First-principles data

1. CuBe (space group No. 221), in shear on (112) along [-1-11], other stresses relaxed: DFT (r2SCAN) (remark: the structure may change to another form before the highest stress) shortest Cu-Cu distance (among the unstrained crystal's neighbours, at the highest stress) 2.46 Å, longest Cu-Cu distance (among the unstrained crystal's neighbours, at the highest stress) 3.20 Å, shortest Be-Be distance (among the unstrained crystal's neighbours, at the highest stress) 2.46 Å, longest Be-Be distance (among the unstrained crystal's neighbours, at the highest stress) 3.20 Å, shortest Cu-Be distance (among the unstrained crystal's neighbours, at the highest stress) 2.33 Å, longest Cu-Be distance (among the unstrained crystal's neighbours, at the highest stress) 2.40 Å